## Mg2GeO4(010) slab (#55), slab thickness = 9.0 Å
r2SCAN meta-GGA results
VBM depth below vacuum: 6.74 eV

## MgSnGe2O6 (#146), ultrathin sheet, 2 layers thick
HISS results
remark: doubtful
VBM depth below vacuum: 6.92 eV

## MgPb2S2Se(11-20) slab (#156), slab thickness = 8.1 Å
EV93 results
VBM depth below vacuum: 4.68 eV

## Mg2CdS2Se(010) slab (#36), slab thickness = 10.7 Å
DFT (PBEsol) results
VBM depth below vacuum: 6.20 eV